First-principles data

DFT-PBE gives L11 PtCo (without spin polarization) (remark: doubtful: it includes the strain energy of another functional's geometry) an energy relative to the ferromagnetic start of 389.4 meV per Co atom.
DFT-PBEsol predicts that Ruddlesden-Popper CoLa₂O₄ [#139] (without spin polarization) has an energy relative to the ferromagnetic start of 155.9 meV per Co atom.
DFT-PBEsol gives Co₂LaBaO₆ [#123] (without spin polarization) (remark: doubtful) an energy relative to the ferromagnetic start of 220.0 meV per Co atom.
revPBE predicts that TaNbCo4 [P-6m2] (no spin) (remark: doubtful: it includes the strain energy of another functional's geometry) has an energy relative to the ferromagnetic start of 2.85 meV per Co atom.
DFT-PBEsol gives CoY₂SrO₅ [#71] (without spin polarization) an energy relative to the ferromagnetic start of 529.0 meV per Co atom.
DFT-r2SCAN predicts that Co₃Si [#194] (antiferromagnetic order between adjacent (0001) planes) (remark: doubtful: it includes the strain energy of another functional's geometry) has an energy relative to the ferromagnetic start of 72.16 meV per Co atom.
PBE+D2 predicts that Co₂OS [#115] (without spin polarization) (remark: doubtful: it includes the strain energy of another functional's geometry) has an energy relative to the ferromagnetic start of 13.68 meV per Co atom.
LAK gives Al₂Ag₂Co [#166] (antiferromagnetic order between adjacent (112̄0) planes) (remark: doubtful: it includes the strain energy of another functional's geometry) an energy relative to the ferromagnetic start of 14.62 meV per Co atom.
LDA (VWN) gives Co₄BC [#97] (without spin polarization) (remark: doubtful: it includes the strain energy of another functional's geometry) an energy relative to the ferromagnetic start of 16.69 meV per Co atom.
DFT (LDA) predicts that CoS₂ [#205] (without spin polarization) (remark: doubtful: it includes the strain energy of another functional's geometry) has an energy relative to the ferromagnetic start of -24.50 meV per Co atom.
DFT (LDA) gives Ag₂AuCo [#25] (antiferromagnetic order between adjacent (010) planes) (remark: doubtful: it includes the strain energy of another functional's geometry) an energy relative to the ferromagnetic start of 14.25 meV per Co atom.
DFT-r2SCAN predicts that Co₄SrBa₃O₁₂ [#6] (without spin polarization) (remark: doubtful: it includes the strain energy of another functional's geometry) has an energy relative to the ferromagnetic start of 211.8 meV per Co atom.